At the LAK on r²SCAN geometries level, an O atom (bonded to 2 In and 2 Ga; 2.89 Å from the defect) at an O vacancy (charge +2; the missing O was bonded to 3 In and 1 Ga; nearest metals In at 1.7 Å, Ga at 2.5 Å, In at 2.5 Å, In at 2.6 Å and Zn at 3.0 Å) in low-density amorphous structure of InGaZnO4 at 5.53 grams per cubic centimetre (remark: such values missed their lab check; a learned potential made the glass; includes a lasting rearrangement of the glass) shows a ¹⁷O QCC (C_Q) of 3.22 MHz.